GaN(0001), with three F for every four top Ga atoms, surface F atom (bonded to Ga; level with the surface's top heavy atom; one of 3 alike) / HSE06 ΔSCF on r²SCAN+rVV10 geometries (remark: its lab check passed, but had no case like this; the slab has an unscreened polarization field) / F 1s photoelectron peak position on a vacuum-referenced binding-energy scale calibrated with one experimental line 690.45 eV
pristine Rh(111), O atom (bonded to C, and to Rh of the surface) of intact adsorbed EtCOOH, coverage 1.01 per nm² / r²SCAN+rVV10 / length of the O–C bond 1.23 Å / adsorbate–surface O–Rh bond length 2.11 Å / height above the topmost non-hydrogen atom of the adsorbate-free surface 2.2 Å
α-cristobalite SiO2(101) with 4.9 single silanols per nm², reaction O-H* + Ru(EtCp)(dmpd) → O-Ru(EtCp)* + Hdmpd (first ligand exchange; dmpd = 2,4-dimethylpentadienyl), 1.63 nm² cell / RPBE//r²SCAN+rVV10 (remark: r2SCAN+rVV10 missed its lab check on barriers) / activation barrier relative to the adsorbed state 1.36 eV / TS energy vs. separated reactants 1.45 eV / activation energy of the reverse reaction starting from the adsorbed products 0.34 eV / effective energy barrier including the desorption step (largest climb from any state to any later state) 1.45 eV
clean Si0.5Ge0.5(001)-(2×1) surface, reaction Si2H6(g) → Si2H5* + H* (dissociative adsorption) at the two atoms of one dimer (bare Si and bare Si), 2.46 nm² cell / HSE06-D3(BJ)//r²SCAN+rVV10 (remark: not checked against measurements; one random arrangement of the alloy) / precursor-state adsorption energy before reaction (negative = bound) -0.83 eV / energy of the product relative to the separated reactants -2.58 eV
the gas-phase dissociative ionization e⁻ + Mo(CO)5(OH2) → Mo(CO)5 + H2O⁺ + 2 e⁻ / PBE0-D3(BJ)//ωB97X-D3(BJ) (remark: not checked against measurements) / thermochemical threshold at 0 K 13.15 eV
AlN(10-10), with one F on each top Al and one H on each top N, band of the N-H stretch of weakly hydrogen-bonded NH bonded to three Al (6 modes per cell), 0.9 nm² cell / r²SCAN+rVV10 (remark: not checked against measurements) / integrated IR absorption intensity per cell, polarised along the surface normal 130 km/mol
the second transition state in the aqueous cleavage of the In-N bond of In(OH)2(H2O)-NHIn(OH)2(H2O) (a cluster model of InN) by HF with H3O⁺, 3 further explicit waters, etchant at 1 mol/L, its parts already together, a path on which the metal first binds the new group; at this point: In-N breaks and H transfer / ωB97M-V/SMD//B3LYP-D4 / Wiberg bond index of the In–N bond to the leaving group 0.11 / intrinsic atomic orbital (IAO) charge on the In center 1.63 e / partial charge on the leaving nitrogen from intrinsic atomic orbital analysis -1.01 e
o-HfO2 (Pca2_1), interstitial manganese (Mn_i) diffusion, path: the lowest for long-range travel along one line, charge 0 / PBEsol (remark: a change of spin could lower the barrier; a rival form or path lies close; the supercell may bias an open shell's anisotropy; not checked against measurements) / lowest principal component of the activation elastic dipole tensor, transition state minus the orientation average of the ground state (positive if the crystal expands) -2.5 eV / second-largest eigenvalue of the migration dipole tensor P_sad − ⟨P_gs⟩, ground state averaged over its orientations, positive sign for dilation 4.8 eV / highest principal value of the activation elastic dipole tensor (saddle point minus orientation-averaged ground state, positive for expansion) 15.8 eV
amorphous gallium zinc oxide with an atomic Ga:Zn ratio of 5:1, Ga atom (bonded to 4 O; 3.26 Å from the defect) at interstitial H (charge -1; as a hydroxyl; nearest metals Ga at 2.6 Å, Zn at 2.7 Å, Ga at 3.1 Å, Ga at 3.2 Å and Ga at 3.3 Å) / LAK on r²SCAN geometries (remark: such values missed their lab check; a learned potential made the glass; metals trap two of the electrons, and in HSE06 such forms are almost never as stable as charge +1; includes a lasting rearrangement of the glass) / ⁷¹Ga C_Q 14.5 MHz
Zr-substituted wurtzite GaN (cation-site fraction 18.8%) with compensating cation vacancies (cation-site fraction 6.25%), stress-free, one quasi-random Ga36Zr9N48 cell / r²SCAN+rVV10 (remark: not checked against measurements) / a-axis lattice constant 3.271 Å / cell length c 5.176 Å
non-crystalline In–Ga–Zn oxide with [In]:[Ga]:[Zn] = 2:1:2, O atom (neighbours Ga at 1.87 Å (which has 3 O), Ga at 1.97 Å (5 O), Zn at 2.06 Å (4 O), Zn at 2.35 Å (4 O); 2.5 Å from the defect) at an O vacancy (charge +1; the missing O was bonded to 2 Ga and 1 Zn; nearest metals Ga at 1.6 Å, Zn at 2.2 Å, Ga at 2.7 Å, Zn at 2.9 Å and Ga at 3.4 Å) / LAK on r²SCAN geometries (remark: not checked against measurements; a learned potential made the glass; this form is never the stable one in HSE06) / one-third of the trace of the ¹⁷O hyperfine tensor -46.6 MHz / principal value of A(¹⁷O) with the smallest magnitude -37.2 MHz / ¹⁷O hyperfine coupling A_yy (intermediate-magnitude principal value) -37.8 MHz / ¹⁷O HFC tensor principal value of greatest magnitude -64.9 MHz
amorphous In-Zn oxide (In:Zn = 1:3), Zn atom (bonded to 4 O; 2.26 Å from the defect) at interstitial H (charge -1; as a hydroxyl; nearest metals Zn at 2.2 Å, Zn at 2.3 Å, In at 2.5 Å, In at 2.6 Å and In at 2.6 Å) / r2SCAN (remark: not checked against measurements; a learned potential made the glass; it may ionize in a larger cell; metals trap two of the electrons, and in HSE06 such forms are almost never as stable as charge +1; includes a lasting rearrangement of the glass; without the cell's charged background, about 0.2 eV higher per unit of positive charge; with the core hole its sign may differ) / initial-state Zn 1s core-level shift (CLS) from the mean Zn binding energy in the defect-free film 0.84 eV / initial-state contribution to the Zn 1s binding energy shift, referenced to the same atom with no defect present 0.71 eV
the reaction CH3C(C)C(C)CH2* + O* → CH2C(C)C(C)CH2* + OH* on Ru(10-15) / RPBE//rev-vdW-DF2 (remark: not checked against measurements) / reaction energy with each species adsorbed separately 0.44 eV
bond-breaking step that turns adsorbed CHNH into adsorbed CNH plus hydrogen adatom on Al/Sc-terminated Al3Sc(111) / rev-vdW-DF2 (remark: this method missed its lab check) / energy barrier for the surface reaction from the adsorbed initial state 1.61 eV
gaseous SiHFBr2, name: dibromofluorosilane / r²SCAN-D4//ωB97X-D3(BJ) / adiabatic IE 10.40 eV
amorphous In-Ga-Zn oxide (In:Ga:Zn = 3:1:2), Ga atom (bonded to 4 O; 2.35 Å from the defect) at interstitial H (charge -1; as a hydroxyl; nearest metals Ga at 2.4 Å, In at 2.6 Å, In at 2.7 Å, Zn at 3.3 Å and In at 3.6 Å) / r2SCAN (remark: such values missed their lab check; a learned potential made the glass; it may ionize in a larger cell; metals trap two of the electrons, and in HSE06 such forms are almost never as stable as charge +1) / ⁷¹Ga C_Q -18.3 MHz / electric field gradient asymmetry parameter 0.69
gas-phase dissociation Mo(EtCp)(CO) → Mo(CO) + EtCp / ωB97M-V//ωB97X-D3(BJ) (remark: not checked against measurements) / bond dissociation energy (BDE) at 0 K 4.14 eV
substitutional lithium on an titanium site in a-Ti42C17N41, mean over sites / r2SCAN (remark: not checked against measurements; a learned potential made the glass; only 2 sites gave a value; sites were chosen for an easy hop of the host's atom) / E_b(solute–V_Ti), neighbouring pair, positive for attraction -0.12 eV / energy barrier for hopping into an adjacent Ti vacancy 0.40 eV / vacancy-hop activation energy relative to Ti self-diffusion (migration barrier difference minus binding energy) -0.97 eV
coplanar S vacancy pair on neighbouring sites in free-standing 1T-SnS2 monolayer / rev-vdW-DF2 (remark: a carrier spreads over the cell; such values missed their lab check) / (2+/+) level relative to the valence band maximum 0.50 eV / (2+/+) level's depth below the conduction band minimum 0.98 eV / charge-state transition energy E(+2/+1) on the absolute vacuum scale -6.45 eV
the aqueous reaction H2O2 + [Al(OH)3(NH2)]⁻ → NH3 + [Al(OH)3(OOH)]⁻, undissociated molecules at 1 mol/L in pure water, no explicit solvent / PBE0-D3(BJ)/SMD//B3LYP-D4 (remark: checked against only a few measurements) / ΔG_rxn at 25 °C -66.9 kJ mol⁻¹
CH3N(CH3)CH2CHCH2/NiSi(111) with mixed Ni/Si termination / detailed balance with unit sticking on optB88-vdW//rev-vdW-DF2 (remark: the same calculation in rev-vdW-DF2 missed its lab check on binding energies) / log10 k_des(200 °C) in s⁻¹ -4.4 / log10 k_des(300 °C) in s⁻¹ -0.1 / log10 k_des(400 °C) in s⁻¹ 2.9
(0001)-oriented β-Si3N4 covered by NH2 and NH species at respective areal densities of 6.0 and 6.0 per nm², etch step (*N)2(*NH)Si(OCH3) + HF(g) + H2O(g) → (*N)2SiF(OCH3)···*NH2 + H2O(g) (HF adding across the Si-N back bond (to *NH), with H2O as the proton's relay), 1.50 nm² cell / r²SCAN+rVV10 / ZPE correction to E_a (adsorbed state → TS) 0.00 eV / ZPE(TS) − ZPE(separated reactants) 0.19 eV / zero-point contribution to the pre-reaction co-adsorption energy of the two molecules 0.19 eV / zero-point correction ΔE_ZPE to the energy of reaction from isolated reactants to isolated products 0.14 eV
interstitial C near the interface of SiO2 on the polar faces of 4H-SiC, 6.1 Å into the 4H-SiC from interface 2, the C face, (000-1), of 4H-SiC against SiO2, bonded to 1 C + 2 Si at charge +2, bonded to 4 Si at charge -2 / HSE06 (remark: one site in one model) / spin-only total magnetic moment of the supercell, charge state 0 2 μB / d(C–C), shortest bond of the C atom, q = 0 1.361 Å / IAO charge of the C atom, charge state 0 -0.64 e / largest local magnetic moment by Hirshfeld analysis, on C, charge state 0 0.54 μB
thermal ALD of RuSi on Ru/Si-terminated CsCl-type RuSi(110) from Ru(chd)(CO)3, then SiH3Cl, doses: 10 Pa for 2 s then 100 Pa for 10 s, with 5 s purges, chd: 1,3-cyclohexadiene / a mean-field microkinetic model on rev-vdW-DF2 (worse than guessing on published processes) (remark: this model missed its lab check; growth from the precursor alone may be false; the model has no sink for the precursor's carbon, so any that stays limits growth; some by-products' volatility is assumed; saturation is unsure, as dense layers rebuild the surface; no growth of RuSi, with solid SiC favoured; that may be false, as this functional puts deposition too far uphill) / net growth per cycle (GPC) of Ru at 100 °C 0.00 atoms/nm² / net growth per cycle (GPC) of Si at 100 °C 0.00 atoms/nm² / net growth per cycle (GPC) of Ru at 300 °C 0.00 atoms/nm² / net growth per cycle (GPC) of Si at 300 °C 0.00 atoms/nm²
an N vacancy near the interface of Al2O3 on Al0.25Ga0.75N(0001), 1.5 Å into the Al0.25Ga0.75N from interface 1, the Ga face, (0001), of Al0.25Ga0.75N against Al2O3, at a site bonded to 1 Al + 3 Ga / TASK (remark: one site in one model; one charge is only metastable; the same calculation in HSE06 missed its lab check) / -1/-2 CTL relative to the Al0.25Ga0.75N VBM 4.01 eV / -2/-3 CTL relative to the Al0.25Ga0.75N VBM 3.98 eV
non-crystalline In–Ga–Zn oxide with [In]:[Ga]:[Zn] = 2:1:1, O atom (neighbours Ga at 1.82 Å (which has 4 O), Zn at 2.02 Å (5 O), In at 2.14 Å (6 O); 2.63 Å from the defect) at an O vacancy holding one H (charge -1; as H on metal; the missing O was bonded to 1 In, 1 Ga and 1 Zn; nearest metals Zn at 1.9 Å, In at 2.2 Å, Ga at 2.4 Å, Ga at 3.0 Å and Ga at 3.4 Å) / HSE06 on r²SCAN geometries (remark: such values missed their lab check; a learned potential made the glass; metals trap two of the electrons, and in HSE06 such forms are almost never as stable as charge +1; includes a lasting rearrangement of the glass) / ¹⁷O quadrupole coupling C_Q (eQV_zz/h) 4.94 MHz / electric field gradient asymmetry parameter 0.80
N in place of O at the 180° domain wall on (010) in polar orthorhombic (Pca21) HfO2, with the tetragonal pattern kept and the polar layers in register, charge -1, defect at (0.25, 0.75, 0.25) of the non-polar parent's cell, 3-fold O site, one defect per 106 Å² of wall, wall moving with oxygen staying in its cation tetrahedron / PBEsol on r²SCAN+rVV10 geometries (remark: not checked against measurements) / clean-wall barrier for an equal wall area 0.463 eV
[InCl2(H2O)4]⁺ cation in water, octahedral, singlet / B3LYP-D4/C-PCM with no outer waters / highest vibrational wavenumber in the harmonic approximation 3799 cm-1
bare (110) face of NiAl, Cl atom (bonded to In, and to Al of the surface; one of 2 alike) of intact adsorbed InCl3, coverage 1.08 per nm² / RPBE ΔSCF on r²SCAN+rVV10 geometries (remark: not checked against measurements) / Cl 2p3/2 core-electron binding energy shift (ΔCEBE) relative to Cl bound to In in an isolated InCl3 molecule once the adsorbate-free substrate's work function is added -2.90 eV
gas-phase dissociative ionization e⁻ + AlMe2(GeH3) → AlMe2⁺ + GeH3 + 2 e⁻ / ωB97M-V//ωB97X-D3(BJ) (remark: not checked against measurements) / thermochemical threshold at 0 K 9.02 eV
a-InGaZnO4, In atom (neighbours O at 2.02, 2.08, 2.10, 2.10 and 2.36 Å; nearest metal Ga at 3.20 Å; 3.57 Å from the defect) at interstitial H (charge 0; as H on metal; nearest metals Zn at 1.7 Å, Zn at 1.7 Å, Ga at 3.1 Å, Ga at 3.2 Å and Zn at 3.4 Å) / LAK on r²SCAN geometries (remark: a learned potential made the glass; the structure isn't a minimum in HSE06; the isotropic part lacks core polarization; this form is never the stable one in HSE06) / ¹¹⁵In isotropic hyperfine coupling constant -27.1 MHz / principal value of A(¹¹⁵In) with the smallest magnitude -26.4 MHz / principal ¹¹⁵In hyperfine coupling constant of intermediate magnitude -27.0 MHz / principal ¹¹⁵In hyperfine coupling constant of greatest magnitude -28.1 MHz
the gas-phase dissociation SiF(NHMe) → SiF + NHMe / r²SCAN-D4//ωB97X-D3(BJ) (remark: not checked against measurements) / bond dissociation energy (BDE) at 0 K 4.21 eV